MACE-MPA-0 (machine-learned potential) run on face-centered cubic Ru finished: K0 = 322 GPa [experiment: Ru (P63/mmc): bulk modulus = 320.8 GPa (300 K)]
DFT-PBE run on Ti2SnBa3O9 (P4/mmm, tetragonal), at 16 GPa finished: unit cell dimension a = 3.968 Å, lattice parameter c = 11.87 Å, calculated density = 6.844 g/cc, avg. NN distance rNN = 2.125 Å, minimum first-shell distance around Ti = 1.928 Å, first-shell Ti bond distance (max.) = 1.984 Å
DFT-PBE run on TaWAl6 (C2/m) finished: electronic density of states near the Fermi level (within about 0.2 eV) = 0.390 states/eV per atom
PET-OMat-S (machine-learned potential) run on MnW (P4/mmm, tetragonal) finished: cell volume per atom = 13.5 A^3/atom
DFT (r2SCAN) run on 4H-ZnS, initial space group P63mc finished: static k value = 8.5 [experiment: ZnS (cubic, F-43m): static permittivity = 8 (298 K)]
MEAM (force field) run on Pt2Mo-type VNi2 (Immm), -1% uniaxial strain along [100] (remark: doubtful: it relaxed to a cell whose proportions differ from the given one's by over 8%) finished: min. optical phonon freq. at Γ (imag. as negative) = 230.6 cm-1
DFT-PBEsol run on MoTiTe4, 2D slab finished: electronic density of states near the Fermi level (within about 0.2 eV) = 0.651 states/eV per atom
PET-OMat-S (machine-learned potential) run on BTaC2 (P3m1, trigonal) finished: min. optical phonon freq. at Γ (imag. as negative) = -330.4 cm-1
DFT (r2SCAN) run on spinel Sn2SiN4 finished: c44 = 183.5 GPa, isotropic Poisson ratio (VRH) = 0.218, Vickers hardness predicted by an empirical model = 24.06 GPa, longitudinal sound speed in the polycrystalline material = 8.123 km s⁻¹, polycrystalline transverse sound velocity = 4.876 km s⁻¹, θD from elastic constants = 713.9 K
PBE+D3(BJ) run on GaIn3Se3S (P3m1, trigonal), +2.4% isotropic strain within the (0001) plane finished: cell volume per atom = 28.0 A^3/atom
DFT-PBEsol run on AgHF2 (R-3m, rhombohedral) finished: Hill-averaged shear modulus GH = 2.98 GPa, Young's modulus (Voigt–Reuss–Hill average) = 8.75 GPa, c11 = 46.74 GPa, c12 = 41.52 GPa, c13 = 49.51 GPa
PBE+D3(BJ) run on P2Te3 (Pnma, orthorhombic) finished: cell volume per atom = 25.5 A^3/atom
DFT-PBEsol run on Ni3PdSi4 (Pm, monoclinic) finished: unit cell dimension a = 5.207 Å, b = 3.393 Å, lattice parameter c = 5.671 Å, calculated density = 6.543 g/cc, avg. NN distance rNN = 2.298 Å, lattice parameter β (conventional cell) = 90.29 deg
hybrid DFT (HSE06) run on Fe2AsI, 2D slab, uniaxial strain of +0.5% in the sheet plane, transverse to the shortest primitive vector finished: net magnetic moment μ = 1.64 μB per atom
SCAN run on MnReYbSb2 (P3m1, trigonal), uniaxially strained by -0.75% along [0001] (remark: doubtful; 4f moments left out) finished: net magnetic moment μ = 0.56 μB per atom
PET-MAD-S 1.6 (machine-learned potential) run on Mg3PAs (Cmme, orthorhombic) finished: K0 = 57 GPa